crystal, symmetry, case, functional, remark, result
C10H16N2O8Pd, P1, at 1.5 GPa, evGW0@PBEsol, -, calculated energy gap 5.60 eV
W2CrMn, Fm-3m, -, DFT (r2SCAN), -, cell volume per atom 13.4 Å³ per atom
Ca2CoCuN2, Pmmm, -, PET-OMat-S (machine-learned potential), -, cell volume per atom 15.1 Å³ per atom
TlV5, Cmmm, -, hybrid DFT (HSE06), -, lowest Γ-point phonon frequency excluding acoustic modes (imaginary reported as negative) 118.7 cm^-1
AsCoPt, F-43m, on the lattice of CoNiAs, DFT (r2SCAN), -, stiffness matrix element C12 355.2 GPa; stiffness matrix element C44 71.81 GPa; highest spin moment of any atom 0.441 μ_B; ν_VRH 0.447; polycrystalline longitudinal sound velocity 5.453 km s⁻¹; polycrystalline shear wave velocity 1.685 km s⁻¹
BiS, C2/m, -, HSE06+D3(BJ), -, density of states N(E) averaged over approximately EF ± 0.2 eV 0.099 states/eV per atom
ZnGeSe, P3m1, -, hybrid DFT (HSE06), -, cell volume per atom 19.8 Å³ per atom
ordered In0.5Ga0.5As0.25Sb0.75, R-3m, -0.75% uniaxial strain along [0001], r²SCAN-L, doubtful, density of states N(E) averaged over approximately EF ± 0.2 eV 0.600 states/eV per atom